Simulation summary

| crystal | symmetry | functional | net magnetization [μ_B/atom] |
|---|---|---|---|
| CuMgVO4(OH) | P212121 | DFT (r2SCAN) | 0.00 |
| Cs3AsTe4 | Pnma | r2SCANh | 0.00 |
| Mg4Nb2O9 | P-3c1 | DFT (r2SCAN) | 0.00 |
| orthorhombic beryllium silicon nitride | - | hybrid DFT (HSE06) | 0.00 |